[r²SCAN on HSE06 geometries] α-Al2O3 (space group R-3c), Fe on Al's site, charge -2, spin 3/2, about C3 symmetry, nucleus: Al with 6 O at 1.77 to 2.03 Å, 3.1 Å from the atom with the most spin, mean of 3 alike (remark: the isotropic part lacks core polarization): isotropic ²⁷Al HFCC = 0.80 MHz, axial part b of the aluminum-27 hyperfine interaction (A∥ = A_iso + 2b) = 0.67 MHz
[PBEsol on HSE06 geometries] w-aluminium nitride, N-on-Al antisite, charge +1, spin 1/2, about Cs symmetry, nucleus: Al with 4 N at 1.85 to 1.98 Å, 2.8 Å from the atom with the most spin, mean of 2 alike (remark: the isotropic part lacks core polarization): isotropic ²⁷Al HFCC = 36.6 MHz, axial part b of the aluminum-27 hyperfine interaction (A∥ = A_iso + 2b) = 3.26 MHz